Simulation summary

compound; space group; system; theory; result
InAl3Bi4; P3m1; -; r2SCAN; "elastic tensor component C44 17.99 GPa; Poisson's ratio (Voigt–Reuss–Hill average) 0.277; vL (polycrystal) 3.353 km/s; polycrystalline transverse sound velocity 1.861 km/s; elastic-constant Debye temperature TD 190.9 K"
ScNaSSe; R3m; on the lattice of ScAgSSe; r2SCAN; "average nearest-neighbor distance 2.574 angstrom; mean distance between the sodium site and the 4 closest atoms 2.701 angstrom"
GaAl3P3Sb; #8; -; r2SCAN; lowest optical-branch frequency at the BZ center (negative for an imaginary mode) 66.72 cm-1
BaLa2Hg3; P4/mmm; -; WC; formation energy -0.57 eV atom⁻¹